Calculated properties

| Formula | Case | Method | Remark | Isotropic HFCC (29Si) of the atom with the largest spin population, charge state 0 [MHz] |
|---|---|---|---|---|
| N_C near the interface of SiO2 with the polar (0001) and (000-1) faces of 4H-SiC | 1.5 Å into the 4H-SiC from interface 1, the Si face, (0001), of 4H-SiC against SiO2, at a site bonded to 4 Si | hybrid DFT (HSE06) | one site in one model; this method missed its lab check | -1064.1 |